{"compound": "Cd2GeN4Sn", "space_group": "Pmn2_1, no. 31", "method": "DFT (r2SCAN)", "ε∞ (r2SCAN)": 8.20}
{"compound": "aluminium monosulfide", "space_group": "R3m, no. 160", "method": "DFT (r2SCAN)", "ε∞ (r2SCAN)": 5.32}
{"compound": "OS3Zn4", "space_group": "P-43m, no. 215", "method": "DFT (r2SCAN)", "ε∞ (r2SCAN)": 5.38}
{"compound": "BiMg3Sb", "space_group": "P3m1, no. 156", "method": "DFT (r2SCAN)", "ε∞ (r2SCAN)": 12.81}
{"compound": "Se4TeZn5", "space_group": "I-4, no. 82", "method": "DFT (r2SCAN)", "ε∞ (r2SCAN)": 6.72}
{"compound": "CdK2Te2", "space_group": "Ibam, no. 72", "method": "DFT (r2SCAN)", "ε∞ (r2SCAN)": 4.54}
{"compound": "FeSi-type ruthenium monosilicide", "space_group": "P2_13, no. 198", "method": "DFT (r2SCAN)", "ε∞ (r2SCAN)": 34.17}
{"compound": "Cd2Se3Zn", "space_group": "Imm2, no. 44", "method": "DFT (r2SCAN)", "ε∞ (r2SCAN)": 6.56}
{"compound": "K6CdTe4", "space_group": "P63mc", "method": "DFT (r2SCAN)", "ε∞ (r2SCAN)": 3.95}
{"compound": "BaBiKO6W", "space_group": "F-43m, no. 216", "method": "DFT (r2SCAN)", "ε∞ (r2SCAN)": 5.27}
{"compound": "CdS4Zn3", "space_group": "P-43m, no. 215", "method": "DFT (r2SCAN)", "ε∞ (r2SCAN)": 5.46}
{"compound": "In3GaAl8P12", "space_group": "P1", "method": "DFT (r2SCAN)", "ε∞ (r2SCAN)": 8.01}
{"compound": "Mg3Nb2O8", "space_group": "C2/c, no. 15", "method": "DFT (r2SCAN)", "ε∞ (r2SCAN)": 3.90}
{"compound": "AgF3Mg", "space_group": "Pnma, no. 62", "method": "DFT (r2SCAN)", "ε∞ (r2SCAN)": 2.59}
{"compound": "AlSSi", "space_group": "R-3m, no. 166", "method": "DFT (r2SCAN)", "ε∞ (r2SCAN)": 6.54}
{"compound": "La2ZrO5", "space_group": "Pnma", "method": "DFT (r2SCAN)", "ε∞ (r2SCAN)": 4.25}
{"compound": "AgCdCuGeSe4", "space_group": "I-4, no. 82", "method": "DFT (r2SCAN)", "ε∞ (r2SCAN)": 11.52}
{"compound": "MgZnTeSe", "space_group": "R3m", "method": "DFT (r2SCAN)", "ε∞ (r2SCAN)": 5.83}
{"compound": "Ag2MgGeTe4", "space_group": "I-42m", "method": "DFT (r2SCAN)", "ε∞ (r2SCAN)": 10.27}
{"compound": "AlPSeZn", "space_group": "Pmn2_1, no. 31", "method": "DFT (r2SCAN)", "ε∞ (r2SCAN)": 6.82}
{"compound": "Al2GeTe", "space_group": "I-42d", "method": "DFT (r2SCAN)", "ε∞ (r2SCAN)": 10.07}
{"compound": "rhombohedral perovskite potassium metaniobate", "expt.": "KNbO3 (Amm2): electronic permittivity = 4.5 (single crystal, at 1060 nm, square of refractive index at 1.06 um)", "method": "DFT (r2SCAN)", "ε∞ (r2SCAN)": 4.87}
{"compound": "Cs2S2O6", "space_group": "P63mc", "method": "DFT (r2SCAN)", "ε∞ (r2SCAN)": 2.33}
{"compound": "C32HgNi7O32", "space_group": "R3, no. 146", "method": "DFT (r2SCAN)", "ε∞ (r2SCAN)": 2.53}